First-principles data

AlGa3P2As2 (space group R3m), (11-20) in-plane biaxial strain of +3%, no out-of-plane cell relaxation by r2SCAN (remark: doubtful) -> mean electronic relative permittivity 10.17, long-wavelength refractive index (mean over directions) 3.189
Au2KCs3As2 (space group Pm) by r2SCAN (remark: doubtful) -> mean electronic relative permittivity 6.336, long-wavelength refractive index (mean over directions) 2.517
Cs2TeS2 (space group Cmc21) by HLE16 -> mean electronic relative permittivity 3.335, long-wavelength refractive index (mean over directions) 1.826
GaPOS3 (space group P1) by r²SCAN+D3(BJ) -> mean electronic relative permittivity 4.416, long-wavelength refractive index (mean over directions) 2.101
InScO3 (space group Pnma) by PBEsol -> mean electronic relative permittivity 4.958, long-wavelength refractive index (mean over directions) 2.227
KAgZn3S2O2 (space group Cm) by PBEsol (remark: doubtful) -> mean electronic relative permittivity 6.149, long-wavelength refractive index (mean over directions) 2.480
Zn2HgMg2Se5 (space group I-4m2), pressure: 0.5 GPa by PBEsol (remark: doubtful) -> mean electronic relative permittivity 7.057, long-wavelength refractive index (mean over directions) 2.656
Ga2BaO4 (space group Ama2) by r²SCAN+D4 -> mean electronic relative permittivity 3.233, long-wavelength refractive index (mean over directions) 1.798
OsAgCsO4 (space group I-4), lattice fixed to that of CsNaOsO4 by r2SCAN (remark: doubtful) -> mean electronic relative permittivity 3.424, long-wavelength refractive index (mean over directions) 1.850
ZnMgLi2As2 (space group P-4m2), m/n superlattice, m = 1, n = 1 by PBEsol (remark: doubtful) -> mean electronic relative permittivity 10.24, mean lattice thermal conductivity at 300 K 5.204 W/(m K), lattice thermal conductivity across the c axis at 300 K 5.574 W/(m K), lattice thermal conductivity along the c axis at 300 K 4.464 W/(m K), mean lattice thermal conductivity at 300 K with a single isotope of each element 5.355 W/(m K), long-wavelength refractive index (mean over directions) 3.199
scheelite-type SrMoO4 (space group I41/a) by r²SCAN+D3(BJ)-ATM -> mean electronic relative permittivity 3.483, long-wavelength refractive index (mean over directions) 1.866, birefringence (extraordinary less ordinary index) 0.003; vs expt.: refractive index = 1.94 (scheelite, single crystal)
Bi3Cs3Te2SSe3 (space group Cm) by r2SCAN -> mean electronic relative permittivity 8.438, long-wavelength refractive index (mean over directions) 2.905
SrO2 (space group Pa-3) by HLE16 -> mean electronic relative permittivity 2.551, long-wavelength refractive index (mean over directions) 1.597, birefringence (extraordinary less ordinary index) 0.000
PbCaTe2 (space group Cmmm) by PBEsol (remark: doubtful) -> mean electronic relative permittivity 16.41, long-wavelength refractive index (mean over directions) 4.051
Ta4BiIn3O16 (space group P1) by r²SCAN+D3(BJ)-ATM -> mean electronic relative permittivity 4.975, long-wavelength refractive index (mean over directions) 2.230
CsGaS2 (space group C2), on the lattice of CsGaSe2 by r²SCAN+D3(BJ)-ATM -> mean electronic relative permittivity 3.041, long-wavelength refractive index (mean over directions) 1.744
elpasolite ScNaCs2Br6 by PBEsol -> mean electronic relative permittivity 3.409, long-wavelength refractive index (mean over directions) 1.846, birefringence (extraordinary less ordinary index) 0.000, lowest optical phonon at the zone centre (negative if imaginary) 13.06 cm⁻¹
In2Bi2Sr3BaS10 (space group Cm) by r2SCAN -> mean electronic relative permittivity 6.302, long-wavelength refractive index (mean over directions) 2.510
AgSr2LiSb2 (space group P-6m2) by PBEsol (remark: doubtful) -> mean electronic relative permittivity 14.79, long-wavelength refractive index (mean over directions) 3.846
CsNO3 (space group Pmmn), (100) plane strained biaxially by +2% by LDA -> mean electronic relative permittivity 2.482, long-wavelength refractive index (mean over directions) 1.575; vs expt.: unstrained CsNO3 (hexagonal, P31): refractive index = 1.55
BiAuK2 (space group Cmcm) by PBEsol (remark: doubtful) -> mean electronic relative permittivity 9.418, long-wavelength refractive index (mean over directions) 3.069
NaLiClI (space group Cc) by PBEsol -> mean electronic relative permittivity 2.775, long-wavelength refractive index (mean over directions) 1.666
BiIn2SbS6 (space group Pmn21) by PBEsol -> mean electronic relative permittivity 10.40, long-wavelength refractive index (mean over directions) 3.225
KRb3Ge2As4 (space group Cm) by PBEsol (remark: doubtful) -> mean electronic relative permittivity 7.027, long-wavelength refractive index (mean over directions) 2.651
KHBr2 (space group P63/mmc) by r²SCAN+D3(BJ) -> mean electronic relative permittivity 2.326, long-wavelength refractive index (mean over directions) 1.525, birefringence (extraordinary less ordinary index) 0.258
In2K2SiGe3O12 (space group P1) by PBEsol -> mean electronic relative permittivity 3.483, long-wavelength refractive index (mean over directions) 1.866
KRbCs2I4 (space group Cmmm) by r²SCAN+D4 -> mean electronic relative permittivity 2.669, long-wavelength refractive index (mean over directions) 1.634
ZnBeSeTe (space group R3m), under uniaxial strain of +3% in the [1-100] direction by PBEsol (remark: doubtful) -> mean electronic relative permittivity 7.578, long-wavelength refractive index (mean over directions) 2.753
LaLuO3 (space group P-6m2) by r2SCAN -> mean electronic relative permittivity 3.439, long-wavelength refractive index (mean over directions) 1.855, birefringence (extraordinary less ordinary index) 0.240
MgK2GeSe4 (space group I-42m) by PBEsol -> mean electronic relative permittivity 5.481, long-wavelength refractive index (mean over directions) 2.341, birefringence (extraordinary less ordinary index) 0.189
Ag4TeS7 (space group P1) by PBEsol (remark: doubtful) -> mean electronic relative permittivity 9.770, long-wavelength refractive index (mean over directions) 3.126
Ga2SiS (space group I-42d), +2% uniaxial strain along [100], other dimensions held by PBEsol (remark: doubtful) -> mean electronic relative permittivity 12.22, long-wavelength refractive index (mean over directions) 3.496